{"formula": "CuAu-type CuInS2", "xc": "DFT-HSE06", "theoretical bandgap energy [eV]": 1.20, "lab value": "CuInS2 (chalcopyrite, I-42d): band gap 1.5 eV (298 K)"}
{"formula": "SnPbSSe", "sg": "R3m", "case": "1.5 GPa", "xc": "DFT-r2SCAN", "remark": "without LO-TO splitting", "ω_max(Γ) [cm^-1]": 234}
{"formula": "Li2Sc2Sr3O5Se2", "sg": "I4/mmm", "xc": "DFT-PBEsol", "remark": "without LO-TO splitting", "ω_max(Γ) [cm^-1]": 749}
{"formula": "ordered MgS0.6Se0.2Te0.2", "sg": "Imm2", "case": "1 GPa", "xc": "DFT-r2SCAN", "V/N [Å³ per atom]": 24.9}
{"formula": "GaLuRb2Cl6", "sg": "R-3", "xc": "DFT (LDA)", "electron effective mass [m_e]": 0.76}
{"formula": "Cu3Au-type SnPt3", "xc": "optB88-vdW", "D(E) averaged from about 0.4 eV below to about 0.4 eV above EF [states/eV per atom]": 0.352}
{"formula": "Ti4Zn", "sg": "I4/mmm", "case": "+1.2% biaxial strain in the (100) plane", "xc": "MACE-MPA-0 (machine-learned potential)", "E(ε) − E(0) [meV/atom]": 3.008, "half-trace of the in-plane stress tensor (compression negative) [GPa]": 2.386}
{"formula": "SnInAuZr", "sg": "Pmmm", "xc": "PET-OMat-S (machine-learned potential)", "Hill-averaged shear modulus GH [GPa]": 33.09, "E_VRH [GPa]": 88.51, "Poisson's ratio (Hill)": 0.338, "longitudinal sound velocity vl (polycrystalline) [km s⁻¹]": 3.644, "transverse sound velocity vt of the polycrystalline aggregate [km s⁻¹]": 1.804, "Debye temperature derived from elastic moduli [K]": 217.5}